First-principles data

HSE06 hybrid DFT predicts that interstitial F near the interface of amorphous HfO2 on amorphous InGa3Zn2O8 (5.4 Å into the amorphous InGa3Zn2O8 from interface 1, bonded to 1 Ga at charge +1, bonded to 2 Zn at charge -1) (remark: one site in one model; shallow levels aren't counted; includes a wider rearrangement of the stack; the defect moves or rebonds away from this site) has an equilibrium charge state for EF = E_VBM of a-InGa3Zn2O8 of 1 e and a charge state of lowest formation energy at the conduction band minimum of amorphous InGa3Zn2O8 of -1 e.